Computed values

| compound | system | functional | remark | Arrhenius activation energy for diffusion (formation + migration) at right angles to [11-1], stoichiometric material at 300 °C [eV] |
|---|---|---|---|---|
| Mo surface vacancy of Si-terminated MoSi2(112) in the C11b structure | top atoms shifted to the lowest form found in the cut's own cell | DFT (r2SCAN) | this method missed its lab check on pure metals' adatoms; its lowest form is Si vacancy plus Mo vacancy plus Si adatom; a lower path may exist; a lower form of the defect may exist; may depend on the cell's size; uses lower magnetic states in which it wasn't relaxed; this form of the face wouldn't be stable in equilibrium; may not be converged with the cell's size | 5.67 |